Simulation summary

An ordered monolayer of the thiol C6H6S (R-SH → RS* + ½ H2, R = phenyl) on clean Cu(111) (coverage 4.55 molecules nm⁻², 2 per surface cell) was studied in rev-vdW-DF2 (remark: this kind of calculation missed its lab check; without the metal adatoms that real thiolates bind; such tilts were far too large), where its mean chain tilt from the substrate normal equals 35.5 deg.
An ordered monolayer of the alkyne C8H6 (Si-H* + R-C≡CH → Si-CH=CHR*, R = phenyl) on H-terminated Si(111) (one H per surface Si atom) (coverage 3.13 molecules nm⁻², 2 per surface cell) was studied in rev-vdW-DF2 (remark: this kind of calculation missed its lab check; such tilts were far too large), where its mean chain tilt from the substrate normal equals 4 deg.
An ordered monolayer of the sulfonic acid C18H38O3S (R-SO3H → RSO3* + H*, R = octadecyl, H* on a surface anion) on bare (0001)-oriented α-Al2O3 substrate (coverage 3.41 molecules nm⁻², 2 per surface cell) was studied in rev-vdW-DF2 (remark: this kind of calculation missed its lab check; such tilts were far too large), where its mean chain tilt from the substrate normal equals 52.5 deg.
Within rev-vdW-DF2, an ordered monolayer of the silanetriol C12H28O3Si (O-H* + R-Si(OH)3 → O-Si(OH)2R* + H2O, R = dodecyl) on hydroxylated α-quartz SiO2(0001) (9.7 geminal silanols/nm²) (coverage 3.25 molecules nm⁻², 2 per surface cell) (remark: this kind of calculation missed its lab check; such tilts were far too large; the silanes aren't cross-linked) is found to have a mean chain tilt from the substrate normal of 54 deg.
Within rev-vdW-DF2, an ordered monolayer of the phosphonic acid C4H11O3P (R-PO(OH)2 → RPO3H* + ½ H2, R = butyl) on clean Ag(111) (coverage 3.97 molecules nm⁻², 2 per surface cell) (remark: this kind of calculation missed its lab check; such tilts were far too large) is found to have a mean chain tilt from the substrate normal of 42.5 deg.
An ordered monolayer of the amine C8H19N (R-NH2 → RNH2*, R = octyl) on bare TiN(100) surface (coverage 4.48 molecules nm⁻², 2 per surface cell) was studied in rev-vdW-DF2 (remark: this kind of calculation missed its lab check; such tilts were far too large), where its mean chain tilt from the substrate normal equals 34.5 deg.
An ordered monolayer of the thiol C8H18S (R-SH → RS* + ½ H2, R = octyl) on clean Ir(111) (coverage 4.49 molecules nm⁻², 2 per surface cell) was studied in rev-vdW-DF2 (remark: this kind of calculation missed its lab check; such tilts were far too large), where its mean chain tilt from the substrate normal equals 38 deg.
Within rev-vdW-DF2, an ordered monolayer of the thiol C12H10S (R-SH → RS* + H*, R = biphenyl-4-yl, H* on a surface anion) on bare anatase TiO2(101) (3.45 molecules per nm², 2 per cell) (remark: this kind of calculation missed its lab check; such tilts were far too large; protons moved, so the layer isn't quite the equation's product) is found to have a mean chain tilt from the substrate normal of 44.5 deg.
Within rev-vdW-DF2, an ordered monolayer of the phosphonic acid C12H11O3P (R-PO(OH)2 → RPO3H* + ½ H2, R = biphenyl-4-yl) on bare W(110) (4.72 molecules per nm², 2 per cell) (remark: this kind of calculation missed its lab check; such tilts were far too large) is found to have a mean chain tilt from the substrate normal of 11.5 deg.
An ordered monolayer of the alcohol C4H10O (R-OH → RO* + ½ H2, R = butyl) on clean Ru(0001) (coverage 4.54 molecules nm⁻², 2 per surface cell) was studied in rev-vdW-DF2 (remark: this kind of calculation missed its lab check; such tilts were far too large), where its mean chain tilt from the substrate normal equals 40 deg.
Within rev-vdW-DF2, an ordered monolayer of the phosphonic acid C12H27O3P (R-PO(OH)2 → RPO3H* + H*, R = dodecyl, H* on a surface anion) on bare (-111) surface of the monoclinic polymorph of HfO2 (coverage 4.58 molecules nm⁻², 2 per surface cell) (remark: this kind of calculation missed its lab check; such tilts were far too large; a proton has passed between the heads, so the equation gives their average form) is found to have a mean chain tilt from the substrate normal of 37 deg.
Within rev-vdW-DF2, an ordered monolayer of the alcohol C4H10O (R-OH → RO* + ½ H2, R = butyl) on bare Co(0001) (5.44 molecules per nm², 2 per cell) (remark: this kind of calculation missed its lab check; such tilts were far too large) is found to have a mean chain tilt from the substrate normal of 28 deg.
Within rev-vdW-DF2, an ordered monolayer of the sulfonic acid C8H18O3S (R-SO3H → RSO3* + H*, R = octyl, H* on a surface anion) on bare (-111) surface of the monoclinic polymorph of ZrO2 (coverage 4.51 molecules nm⁻², 2 per surface cell) (remark: this kind of calculation missed its lab check; such tilts were far too large) is found to have a mean chain tilt from the substrate normal of 36.5 deg.
Within rev-vdW-DF2, an ordered monolayer of the alkyne C6H10 (R-C≡CH → RCC* + ½ H2, R = butyl) on bare Mo(110) (4.09 molecules per nm², 2 per cell) (remark: this kind of calculation missed its lab check; such tilts were far too large) is found to have a mean chain tilt from the substrate normal of 41 deg.
An ordered monolayer of the amine C4H11N (R-NH2 → RNH2*, R = butyl) on bare Cu2O(111) surface (coverage 4.84 molecules nm⁻², 3 per surface cell) was studied in rev-vdW-DF2 (remark: this kind of calculation missed its lab check; such tilts were far too large; a non-stoichiometric surface may be more stable; not every molecule is bonded to the surface; includes a rearrangement of the surface), where its mean chain tilt from the substrate normal equals 35 deg.
Within rev-vdW-DF2, an ordered monolayer of the thiol C18H38S (R-SH → RS* + ½ H2, R = octadecyl) on clean Au(111) (coverage 5.49 molecules nm⁻², 2 per surface cell) (remark: this kind of calculation missed its lab check; without the metal adatoms that real thiolates bind; such tilts were far too large; without the herringbone reconstruction) is found to have a mean chain tilt from the substrate normal of 21 deg.
Within rev-vdW-DF2, an ordered monolayer of the phosphonic acid C12H11O3P (R-PO(OH)2 → RPO3H* + H*, R = biphenyl-4-yl, H* on a surface anion) on bare (001) surface of the monoclinic polymorph of WO3 (coverage 3.69 molecules nm⁻², 2 per surface cell) (remark: this kind of calculation missed its lab check; such tilts were far too large; protons moved, so the layer isn't quite the equation's product) is found to have a mean chain tilt from the substrate normal of 29 deg.
An ordered monolayer of the thiol C18H38S (R-SH → RS* + H*, R = octadecyl, H* on a surface anion) on bare rutile SnO2(110) (4.66 molecules per nm², 2 per cell) was studied in rev-vdW-DF2 (remark: this kind of calculation missed its lab check; sensitive to the slab's thickness; such tilts were far too large; the slab's gap closes, so charge may pass between its sides), where its mean chain tilt from the substrate normal equals 37.5 deg.
Within rev-vdW-DF2, an ordered monolayer of the thiol C12H26S (R-SH → RS* + ½ H2, R = dodecyl) on clean Rh(111) (coverage 4.6 molecules nm⁻², 2 per surface cell) (remark: this kind of calculation missed its lab check; such tilts were far too large) is found to have a mean chain tilt from the substrate normal of 37 deg.
Within rev-vdW-DF2, an ordered monolayer of the phosphonic acid C4H11O3P (R-PO(OH)2 → RPO3H* + H*, R = butyl, H* on a surface anion) on bare wurtzite ZnO(10-10) (2.39 molecules per nm², 2 per cell) (remark: this kind of calculation missed its lab check; such tilts were far too large; protons moved, so the layer isn't quite the equation's product) is found to have a mean chain tilt from the substrate normal of 69.5 deg.